Computed values

Within WC, rhombohedral Zr-V-Fe compound Zr2VFe3 (R-3m) (spins 120° order) is found to have a DOS within ~0.2 eV of EF of 1.156 states/eV per atom and a max. atomic spin moment ms of 0.001 Bohr magnetons.
Within evGW0@PBEsol, Na3TaF8 (C2/c) is found to have a calculated minimum direct band gap of 10.16 eV.
Within PBEsol, orthorhombic zirconium tin nitride (Zr3SnN) (Cmcm) (on the lattice of Ti3SnN) is found to have an average nearest-neighbor distance of 2.261 angstrom and an average Zr-site bond length (2 nearest neighbors) of 2.139 angstrom.
Within HSE06, monoclinic Cu2SO3 (P21/c) (+1.6% biaxial strain in the (010) plane, other dimensions held) is found to have a calculated electronic band gap of 3.43 eV.
Within PBEsol+D3(BJ), trigonal K3BiAs6Se12 (P-3) (remark: doubtful: it includes the strain energy of another functional's geometry) is found to have a formation energy from the elements of -0.33 eV atom⁻¹.
Within EAM (force field), tetragonal Co-Pt-Ni compound Co2PtNi (P4/mmm) (-2.4% biaxial strain in the (001) plane) is found to have a mean atomic volume of 11.5 Å^3/atom.
tetragonal Co-In-Ni compound CoIn2Ni2 (I4mm) was studied in HSE12, where its magnetization M equals 0.52 Bohr magnetons per atom.
Within GLLB-SC, triclinic C6H16Al2Cl4N2 (P-1) (at 0.5 GPa) is found to have a directionally averaged hole effective mass (harmonic mean) of 3.128 m₀.